Computed values

At the r²SCAN level, NbS(0001) surface (P-6m2) shows an E_vac − E_F of 5.16 eV.
According to r²SCAN, the (10-1) surface of Mn2FeC (P21/c) has an E_vac − E_F of 4.44 eV.
According to r²SCAN, KAg3Au2(11-20) surface (P6/mmm) has an E_vac − E_F of 3.59 eV.
At the r²SCAN level, Sc2TaB6(10-13) surface (P6/mmm) shows an E_vac − E_F of 3.98 eV.
According to r²SCAN, TaMo2(21-30) surface (P-3m1) has an E_vac − E_F of 4.35 eV.
At the PBEsol level, YGaAl(10-14) surface (P63/mmc) shows an E_vac − E_F of 3.58 eV.
According to r²SCAN, RuBe3(011) surface (Pmma) has an E_vac − E_F of 4.44 eV.
According to r2SCAN+rVV10, CuPS(100) surface (Pnma) has an E_vac − E_F of 4.40 eV.
At the r²SCAN level, NbPtGe(210) surface (Pnma) shows an E_vac − E_F of 4.68 eV.
According to PBEsol, the (10-12) surface of Ti5Pt3 (P63/mcm) has an E_vac − E_F of 4.19 eV.
At the r²SCAN level, the (103) surface of SrAg2Sn2 (I4/mmm) shows an E_vac − E_F of 3.84 eV.
At the r²SCAN level, the (10-11) surface of WB3 (P-3m1) shows an E_vac − E_F of 4.67 eV.